First-principles data

* fluorine-decorated oxygen vacancy close to the a-Al2O3/bixbyite-In2O3(001) interface, in bixbyite In2O3, 7.3 Å from interface 1: DFT-r2SCAN (remark: one site in one model; shallow levels aren't counted) charge state stable throughout the bixbyite In2O3 bandgap 1 e